Simulation summary

Measurements on Ni2B (I4/mcm) find a band gap of 0 eV (metallic, no gap). According to SCAN, hexagonal Ni2B (#194) has a calculated electronic band gap of 0.00 eV. At the HSE06 level, monoclinic ordered Zn0.375Hg0.625Se0.5Te0.5 (#8) (ordering with P1 symmetry, 58% of pairs unlike) shows a calculated electronic band gap of 0.18 eV. According to r2SCAN, triclinic In5SnAsP2Te (#1) has a calculated electronic band gap of 0.32 eV. At the r2SCAN level, orthorhombic BaSrHfS4 (#65) shows a calculated electronic band gap of 1.05 eV. According to HSE06, monoclinic Fe3Cu5 (#10) (4 GPa) has a calculated electronic band gap of 0.00 eV. At the PBEsol level, Na3AlF6 (I4/mmm) shows a calculated electronic band gap of 5.28 eV. At the HSE06 level, Ni7Ag2 (P-62m) (on the lattice of Ni7Cu2) shows a calculated electronic band gap of 0.00 eV. According to PBEsol, monoclinic Pd6PbSb (#12) (C2/m-ordered) has a calculated electronic band gap of 0.00 eV.